When gaseous Al(iBu)Cl2 (name: dichloro(isobutyl)aluminium) is calculated with ωB97X-D3(BJ), the net Hirshfeld charge on the Al atom is 0.51 e, the Hirshfeld charge on the isobutyl ligand is -0.07 e and the Hirshfeld partial charge on each chlorine atom is -0.22 e.